optB88-vdW//rev-vdW-DF2 predicts that the Ru(0001) surface step HCHO(a) → HCO(a) + H(a) (1.9 MeCp/nm² preadsorbed) (slab cell with a surface area of 1.59 nm²) (remark: the same calculation in rev-vdW-DF2 missed its lab check on clean surfaces' barriers; the clean surface's cell may differ in width) has a coverage-induced shift of the transition-state energy from its clean-surface value, both relative to the gas phase of -0.07 eV.
optB88-vdW//rev-vdW-DF2 predicts that the reaction Ti(N(CH3)2)3(Cp)* → Ti(cyclo[CCHCHCHCH])(N(CH3)2)3* + H* on Si-terminated C54-TiSi2(111) precovered with 7.7 CH3 per nm² (slab cell with a surface area of 1.82 nm²) (remark: the same calculation in rev-vdW-DF2 missed its lab check on clean surfaces' barriers; the barrier may be too high, as the path starts above the reactants' lowest state; the surface itself rearranges; the layer rearranges into a higher form than its reference, and a lower one may exist; the clean surface was searched harder than the layer; it binds differently on the clean surface) has a coverage-induced shift of the transition-state energy from its clean-surface value, both relative to the gas phase of 2.38 eV.
optB88-vdW//rev-vdW-DF2 gives the reaction ScCp2Cl* → ScCp2* + Cl* on Al/Sc-terminated Al3Sc(111) precovered with 15.3 Al per nm² (2.03 nm² cell) (remark: the same calculation in rev-vdW-DF2 missed its lab check on clean surfaces' barriers; the surface itself rearranges; the layer rearranges into a higher form than its reference, and a lower one may exist; only an estimate, as no saddle converged; it binds differently on the clean surface) a coverage-induced shift of the transition-state energy from its clean-surface value, both relative to the gas phase of 0.07 eV.
r2SCAN+rVV10//rev-vdW-DF2 gives the dissociation of Ni(PF3)4* into Ni(PF3)3* and PF3* on the Ni/Si-terminated NiSi(111) surface precovered with 2.6 Si atoms per nm² (slab cell with a surface area of 1.54 nm²) (remark: the same calculation in rev-vdW-DF2 missed its lab check on clean surfaces' barriers; the clean surface was searched harder than the layer; it binds differently on the clean surface) a coverage-induced shift of the transition-state energy from its clean-surface value, both relative to the gas phase of 0.24 eV.